## BiO6RhTe (P-31c), electron transport
HSE06+SOC results
highest power factor over relaxation time (300 K): 15 ×10¹⁰ W/(m K² s)
highest power factor over relaxation time (600 K): 32 ×10¹⁰ W/(m K² s)
highest power factor over relaxation time (900 K): 40 ×10¹⁰ W/(m K² s)

## magnesium germanium diphosphide (I-42d), electron transport
HSE06+SOC results
Seebeck coefficient at 300 K (doping 1e+18 per cm³): -406 μV/K
Seebeck coefficient at 300 K (doping 1e+19 per cm³): -232 μV/K
Seebeck coefficient at 300 K (doping 1e+20 per cm³): -120 μV/K
Seebeck coefficient at 300 K (doping 1e+21 per cm³): -41 μV/K

## AuBaFSe (Cmme)
r2SCAN results
Frohlich coupling (hole): 2.0
Frohlich coupling (electron): 1.9

## Gd5V2O12 (gadolinium vanadium oxide) (C2), at T = 600 K
r²SCAN+U results
cubic forces at classical thermal displacements percent of harmonic: 21
four phonon percent of heat carrying phonons scattering: 9
tunnelling percent of conductivity: 20

## Ba2CoF6 (barium cobalt fluoride) (Cmce), at T = 300 K
r²SCAN+U results
cubic forces at classical thermal displacements percent of harmonic: 26
four phonon percent of heat carrying phonons scattering: 6
tunnelling percent of conductivity: 14

## AsNSrZn2 (Cmcm)
r2SCAN results
highest polar longitudinal frequency: 789 cm-1

## Ag2Zn3F8 (C2/m), electrons
HSE06+SOC results
Seebeck coefficient at 300 K (doping 1e+18 per cm³): -406 μV/K
Seebeck coefficient at 300 K (doping 1e+19 per cm³): -215 μV/K
Seebeck coefficient at 300 K (doping 1e+20 per cm³): -69 μV/K

## dizinc stannate (Cmmm)
r2SCAN results
rms displacement at 298 K (O, a): 0.101 Å
rms displacement at 298 K (O, b): 0.073 Å
rms displacement at 298 K (O, c): 0.075 Å

## Ba3ScIrO6 (barium scandium iridium oxide) (R-3c), at T = 600 K
r2SCAN results
frequency below which heat is carried in 100 nm grains (50%): 73 cm-1
frequency below which heat is carried in 100 nm grains (90%): 258 cm-1

## IrSiTe (P2_1/c)
r²SCAN+SOC results
remark: The undoped crystal's own electrons and holes change the coefficient by 10 μV/K or more up to 10¹⁸ per cm³ at 900 K, and the second set's often at heavier doping and lower temperature too. Those values hang on the gap, and on giving electrons and holes the same relaxation time. r2SCAN usually makes a gap too narrow. HSE06 gives these bands a gap of 1.51 eV
undoped Seebeck coefficient (best conducting, 600 K): 704 μV/K
undoped Seebeck coefficient (best conducting, 900 K): 452 μV/K
undoped Seebeck coefficient (second, 600 K): 295 μV/K
undoped Seebeck coefficient (second, 900 K): 229 μV/K
undoped Seebeck coefficient (third, 600 K): -254 μV/K
undoped Seebeck coefficient (third, 900 K): -127 μV/K

## AuRhF6 (gold rhodium fluoride) (R-3)
r2SCAN results
mean on site force constant (Au): 261 N/m
mean on site force constant (Rh): 606 N/m
mean on site force constant (F): 126 N/m

## YGG garnet
r2SCAN results
static dielectric constant: 12.5
lab value: static permittivity = 11.56 (microwave dielectric ceramic)